Calculated properties

| formula | space group | system | theory | height of O above the film's highest atom [Å] | shortest distance from adsorbed O to Cu [Å] |
|---|---|---|---|---|---|
| Cu | Fm-3m | freestanding (100) thin film (t = 0.72 nm), thickness: 4 atomic layers, adsorbate: O (ordered, top side only), coverage: 7.8 atoms/nm² | r2SCAN | 0.69 | 1.92 |